{"formula": "Mo₃Fe₂", "sg": "P4/mmm, tetragonal", "xc": "SevenNet-l3i5 (machine-learned potential)", "volume [Å³ per atom]": 13.8}